Computed values

Calculations on the Σ11 (77-1)/(-5-57)[1-10] asymmetric tilt grain boundary in fcc Rh with r²SCAN yield a nearest-neighbor Rh-Rh distance (shortest) of 2.40 Å.